Crystal  Symmetry  Method  Remark  Result
Y3Au2Sn4  #12  r²SCAN  metallic, and in good metals electrons carry most of the heat  bulk over shear modulus 2.31; longitudinal sound speed 3.60 km/s; transverse sound speed 1.88 km/s; mean sound speed 2.11 km/s; Debye temperature 213 K; minimum lattice thermal conductivity 0.47 W/(m K)
CuCdF6  #148  r²SCAN  -  formation energy -1.7 eV per atom